Simulation summary

- P replacing In near the interface of Al2O3 on In-terminated InP(001), 8.6 Å into the InP from interface 2, the lower cation-terminated (001) face of InP against Al2O3, at a site bonded to 4 P: hybrid DFT (HSE06) (remark: one site in one model; one charge is only metastable; this method missed its lab check) Franck–Condon (vertical) charge transition level, -1 → 0, above the InP valence band edge 1.35 eV, relaxation energy after the vertical transition from charge -1 to 0 0.36 eV, configuration coordinate displacement ΔQ for the 0/-1 transition 3.0 amu^½ Å